{"formula": "reaction Cu(cyclo[CCH2CH2CHCHCH2CH2CH])(hfac)* → Cu(hfac)* + cyclo[CCH2CH2CHCHCH2CH2CH]* on Al-terminated θ-CuAl2(001)", "case": "hfac: hexafluoroacetylacetonate", "xc": "optB88-vdW//rev-vdW-DF2", "remark": "this method puts whole depositions too far uphill; the surface itself rearranges", "reaction energy (each species adsorbed separately) [eV]": -0.49}
{"formula": "dissociation of adsorbed CHOH into adsorbed COH and H on Ru(10-11)", "xc": "optB88-vdW//rev-vdW-DF2", "remark": "not checked against measurements", "reaction energy (each species adsorbed separately) [eV]": -0.98}
{"formula": "model SiOCH: methylated a-SiO2, 2.8 Si-CH3 nm⁻², 1.4 OH nm⁻²", "case": "reaction O-H* + Ta(NtBu)(NMe2)3 → O-Ta(NHtBu)(NMe2)3* (Ta(NtBu)(NMe2)3 = (tert-butylimido)tris(dimethylamido)tantalum), lateral cell area: 1.45 nm²", "xc": "r²SCAN+rVV10", "remark": "not checked against measurements; one patch of a glass that a learned potential made; the slab may have a lower form", "reaction energy (from the separated reactants to the adsorbed products) [eV]": -2.04}
{"formula": "reaction Mo(Cp)* → Mo* + (Cp)* on Mo(321)", "xc": "RPBE//rev-vdW-DF2", "remark": "this method puts whole depositions too far uphill", "reaction energy (each species adsorbed separately) [eV]": -0.66}
{"formula": "Si(100) 2×1 with both atoms of every dimer bearing one Cl", "case": "etch step Cl(g) → Cl (on the site's own Si), with the surface's Ge-Si (the named bond) parted (the first reaction of Cl• near the Si-Ge back bond of (*Ge)(*Si)SiCl2; once the site has reacted with 1 Cl2; Ge in place of one of the site's Si neighbours), lateral cell area of 1.18 nm²", "xc": "HSE06-D3(BJ)//r²SCAN+rVV10", "remark": "not checked against measurements; includes the strain of a crowded layer; the path was followed in a higher electronic state; without the halogen atom's spin-orbit coupling", "reaction energy (from the separated reactants to the product) [eV]": -2.58}
{"formula": "dissociation of adsorbed CHC into adsorbed C2 and H on Ir(111)", "xc": "optB88-vdW//rev-vdW-DF2", "remark": "not checked against measurements", "reaction energy (each species adsorbed separately) [eV]": 0.75}
{"formula": "reaction Cu(iPr-amd)* + H* → Cu* + HiPr-amd* on Cu(111)", "case": "HiPr-amd: N,N'-diisopropylacetamidine, iPr-amd: N,N'-diisopropylacetamidinate", "xc": "optB88-vdW//rev-vdW-DF2", "remark": "this method puts whole depositions too far uphill", "reaction energy (each species adsorbed separately) [eV]": -0.03}
{"formula": "tetragonal SrTiO3(001) exposing a bare TiO2 surface plane", "case": "etch step SF4(g) → F (on 1 Ti) + SF3 (on 1 O and 1 Ti) (SF4 breaking its S-F bond), lateral cell area of 1.21 nm²", "xc": "RPBE//r²SCAN+rVV10", "remark": "not checked against measurements", "reaction energy (from the separated reactants to the product) [eV]": -0.92}
{"formula": "dissociation of adsorbed COOH into adsorbed CO2 and H on Rh(111)", "xc": "optB88-vdW//rev-vdW-DF2", "remark": "not checked against measurements", "reaction energy (each species adsorbed separately) [eV]": 0.09}
{"formula": "dissociation of adsorbed W(C2H4)Br into adsorbed W(C2H4) and Br on W(110)", "xc": "rev-vdW-DF2", "remark": "this method puts whole depositions too far uphill", "reaction energy (each species adsorbed separately) [eV]": 0.30}
{"formula": "amorphous Al2O3 film surface with an areal OH density of 7.2/nm²", "case": "reaction [C6H6N]* + Mo(NtBu)2(NMe2)2 → NMe2* + [C6H6N]Mo(NtBu)2(NMe2) (Mo(NtBu)2(NMe2)2 = bis(tert-butylimido)bis(dimethylamido)molybdenum) at a full inhibitor layer of aniline (bound by aniline + OH* → C6H6N* + H2O; 4.5 per nm²), lateral cell area: 1.11 nm²", "xc": "r²SCAN+rVV10", "remark": "not checked against measurements; a surface atom is drawn up, over an unknown barrier; one patch of a glass that a learned potential made; the slab has a lower form", "reaction energy (from the separated reactants to the separated products) [eV]": 3.65}